Simulation summary

tetragonal RhPdPb4 (I422) by r2SCAN+rVV10 → bulk modulus B 89 GPa